La2Pt4GeP3 (P-4m2, tetragonal); r²SCAN; lanthanum 5d occupation number per atom: 2.2; occupied La 5d band center relative to the Fermi level: -3.18 eV; lanthanum 4f occupation number per atom: 0.2; occupied La 4f band center relative to the Fermi level: -2.20 eV; platinum 5d occupation number per atom: 8.8; occupied Pt 5d band center relative to the Fermi level: -4.09 eV